Calculated properties

With DFT-HSE06, we obtain for Oᵢ-Hf_Zr in baddeleyite (ZrO₂) (charge +1, spin 1/2, about C1 symmetry, nucleus: O with 1 Hf at 2.05 Å, 2 Zr at 2.09 to 2.15 Å and 1 O at 2.32 Å, 2.32 Å from the atom with the most spin) (remark: this charge is never the stable one) a PAW-sphere p spin population of the atom of 0.082 electrons.
With TASK, we obtain for As on Ga's site with added H near the interface of Al2O3 on cation-terminated In0.5Ga0.5As(001) (0.6 Å inside In₀.₅Ga₀.₅As from interface 1, the cation-terminated top In₀.₅Ga₀.₅As (001) surface capped by Al₂O₃) (remark: one site in one model; the passivant doesn't stay bonded at the defect; includes a wider rearrangement of the stack; the same calculation in HSE06 missed its lab check) a +1/0 trap level above the In₀.₅Ga₀.₅As valence band edge of 0.63 eV.
Calculations on the aqueous oxidation of the Ga-P bond of Ga(OH)2(H2O)-PH2 (a cluster model of GaP) by H2O2 (4 further explicit waters, etchant at 1 mol/L, multistep oxidation) with ωB97M-V/SMD//B3LYP-D4 (remark: this method missed its lab check; the change with temperature is unreliable; probably too high, as this functional overestimates saddles with a long O-O bond; the metal has fewer neighbors than in many solids, so may react far more easily than its film; the metal may hold too few waters; ωB97M-V's barriers on metals are below measured ones) yield a Gibbs free energy barrier at 80 °C (largest rise from the reactants or any preceding minimum) of 104.5 kJ/mol and a base-10 logarithm of the per-bond Eyring rate in s⁻¹ at 80 °C and an etchant concentration of 1 mol L⁻¹ of -2.6.
With r2SCAN+rVV10 with PBEsol's Born charges and ε∞, we obtain for zinc- and fluorine-doped TiO₂ anatase (1 Zn in place of titanium and 2 F in place of oxygen in 16 formula units) (most stable ordering identified (P4̄m2), optimized at zero stress, undistorted anatase axes labeled so that a ≤ b, single-domain state at 0 K and fixed strain) (remark: this method missed its lab check) a ⟨εs⟩ of 44.2, a total (electronic + ionic) dielectric constant along a of 53.5, a static relative permittivity along the b axis of 53.5 and a static dielectric constant along c of 25.6.
With TASK, we obtain for interstitial oxygen near the interface between amorphous HfO₂ and monolayer MoS₂ (0.1 Å into the monolayer MoS2 from interface 1, bonded to 1 S at charge 0, bonded to 1 H + 1 Hf at charge -2) (remark: one site in one model; one charge is only metastable; the same calculation in HSE06 missed its lab check) a (0/-1) charge transition level above the VBM of monolayer MoS₂ of 1.96 eV.
Calculations on selenium-doped AlAs (F-43m) with a dopant concentration of 3.4×10²⁰ atoms/cm³ (1.56% of the arsenic replaced) (ordered doping, neutral -43m-symmetry centers, lattice parameters constrained to those of the undoped r2SCAN crystal) with DFT-r2SCAN (remark: not checked against measurements) yield an average bond length around Se of 2.559 angstrom, an off-centre displacement of selenium of 0.00 angstrom and a mean bond distance between the atom to be replaced and its first neighbours in the perfect host crystal of 2.459 angstrom.
Calculations on the aqueous equilibrium [Ge(OH)₅]⁻ + C₂H₅NO₂ ⇌ [Ge(C₂H₃NO₂)(OH)₃]⁻ + 2 H₂O (ligand, in any protonation state: acetohydroxamate) with LC-ωPBE-D3(BJ)/SMD//B3LYP-D4 with no outer waters (remark: not checked against measurements, and ωB97M-V/SMD's mean absolute error on binding constants is 9.3 log units) yield a log K value for the reaction at 25 °C of 5.6.
With ωB97M-V//ωB97X-D3(BJ), we obtain for the gas-phase dissociation Si(NMe2)3⁺ → Si(NMe2)2 + NMe2⁺ (rearranged) (remark: not checked against measurements) an energy of dissociation at 0 K of 2.86 eV.
With HSE06 on r2SCAN+rVV10 geometries, we obtain for tetragonal (P42/nmc) HfO2 with Sc on 6.25% of the cation sites and W on 3.12% of the cation sites (stress-free, one quasi-random Hf29Sc2WO64 cell) (remark: the same calculation in r2SCAN+rVV10 missed its lab check) a relative energy (polar Pca2_1 phase = 0) of 62.7 meV per formula unit.
With LAK on r2SCAN geometries, we obtain for a Zn atom (bonded to 4 O at 1.99 to 2.05 Å) in amorphous In-Ga-Zn oxide (In:Ga:Zn = 1:3:6) (defect-free, quenched sample 7) (remark: such values missed their lab check; a learned potential made the glass) a ⁶⁷Zn NQCC (C_Q) of -13.1 MHz.
Calculations on an ordered monolayer of the sulfonic acid C4H10O3S (R-SO3H → RSO3* + ½ H2, R = butyl) on bare NiAl(110) (4.33 molecules per nm², 1 per cell) with rev-vdW-DF2 (remark: this kind of calculation missed its lab check; such tilts were far too large) yield an off-normal tilt of the molecular chains of 33 deg.
With r2SCAN+rVV10//rev-vdW-DF2, we obtain for N(CH₃)₃ on η2-CuAl(001) with mixed Al/Cu termination (cell axes ordered b < c < a) (remark: the same calculation in rev-vdW-DF2 missed its lab check on binding energies) a harmonic free energy of adsorption at 10 Pa and 200 °C of -0.07 eV, a harmonic free energy of adsorption at 10 Pa and 300 °C of 0.18 eV and a harmonic free energy of adsorption at 10 Pa and 400 °C of 0.43 eV.
With ωB97M-V/SMD//B3LYP-D4, we obtain for the aqueous oxidation of the Si-Sb bond of SiH2(OH)-SbH2 (a cluster model of antimony-doped silicon) by H2O2 with HCl (microsolvated by 3 additional waters, 1 M etchant with its components preassociated, oxidation via a stepwise route) (remark: this method missed its lab check; probably too high, as this functional overestimates saddles with a long O-O bond) a Gibbs free energy of TS2 relative to separated reactants (Sb–O formation, Si–Sb cleavage, O–O cleavage and 3 H transfers, 25 °C) of 95.7 kJ/mol.
Calculations on the gas-phase oxidative addition Mo(CH2CHCHCH2)2 + CH3CH2I → Mo(CH2CHCHCH2)2(C2H5)I with PW6B95-D3(BJ)//ωB97X-D3(BJ) (remark: the same calculation in ωB97M-V missed its lab check on transition metals' reaction enthalpies; the path may end in a higher isomer of the product) yield a ΔrH(298 K) of -178.0 kJ/mol.
With DFT-r2SCAN, we obtain for wurtzite Al₀.₆₇Sc₀.₃₃N co-doped with Mg (2.08% of cation sites) and Si (2.08% of cation sites) (zero stress, one Al₃₀Sc₁₆SiMgN₄₈ SQS supercell, coherent switching path through the planar layered-hexagonal structure) (remark: the same calculation in r2SCAN+rVV10 missed its lab check; real films switch at far lower fields) an Ec (intrinsic, max. path slope, forward) of 13.6 MV/cm and an intrinsic switching field from the maximum slope of the energy path, backward of 13.1 MV/cm.
With PBEsol on rescaled r2SCAN geometries, we obtain for a freestanding 1.17-nm-thick (001)-oriented thin film of tantalum arsenide (TaAs) in I4₁md (8-atomic-layer slab, asymmetric termination, ordered O adsorption on the Ta-terminated top side at a coverage of 8.4 × 10¹⁴ atoms/cm²) (remark: this method missed its lab check on elements' work functions) an average work function of the top and bottom surfaces of 5.11 eV.